DFT results

When a surface Al atom (bonded to 6 O; 0.9 Å below the surface's top heavy atom; one of 7 alike) of hydroxylated α-Al2O3(0001), with 15.3 bridging OH per nm² is calculated with HSE06 ΔSCF on r2SCAN+rVV10 geometries (remark: its calibration, in a metal, may not carry over), the aluminum 2p3/2 ionisation energy referred to the vacuum level and calibrated against one measured line is 77.37 eV. When an Al atom (in CH3Al; bonded to C, and to 3 N of the surface) of the adsorbed product of the step N-H* + N-AlMe2* → (N)2AlMe* + CH4 (earlier: AlMe3 monomer binds at N-H and loses Me as CH4) on AlN(101̄0) slab with each top Al terminated by a single NH₂ and each top N by a single H (coverage 1.08 per nm²) is calculated with HSE06 ΔSCF on r2SCAN+rVV10 geometries (remark: its lab check passed, but had no case like this; its calibration, in a metal, may not carry over; the product may have lower forms), the binding energy Eb of the aluminum 2p3/2 level with respect to the vacuum level of the surface without adsorbates (calibrated to one measured line) is 77.51 eV.